Calculated properties

wurtzite GaN with Cr on 8.33% of the cation sites, stress-free, one quasi-random Ga44Cr4N48 cell; DFT (r2SCAN) (remark: not checked against measurements; the gap is narrow, which makes responses unsure); longitudinal sound speed along c at open circuit: 7.97 km/s
(Zn, Ge)-codoped w-GaN with Zn on 12.5% and Ge on 12.5% of cation sites, zero pressure, one Ga36Zn6Ge6N48 SQS; DFT (r2SCAN) (remark: not checked against measurements); longitudinal sound speed along c at open circuit: 7.93 km/s